First-principles data

Crystal	Case	Functional	Remark	Principal component of A(¹⁷O) with the smallest absolute value [MHz]	¹⁷O principal hyperfine coupling constant (middle by magnitude) [MHz]	¹⁷O A-tensor eigenvalue of largest magnitude [MHz]	Core spin-polarisation contribution to A_iso(¹⁷O) [MHz]
corundum (Al2O3)	Tc replacing Al, charge +3, spin 1/2, about C1 symmetry, nucleus: O with 1 Tc at 1.84 Å and 3 Al at 1.93 to 2.16 Å, 1.84 Å from the atom with the most spin	HSE06	-	7.45	16.5	-34.8	7.97
monoclinic ZrO2	pair made of Y replacing Zr and Al replacing Zr, charge -1, spin 1/2, about C1 symmetry, nucleus: O with 1 Al at 1.89 Å, 1 Zr at 2.17 Å and 1 Y at 2.57 Å, with the most spin	HSE06	this charge is never the stable one	31.7	32.5	-235	76.5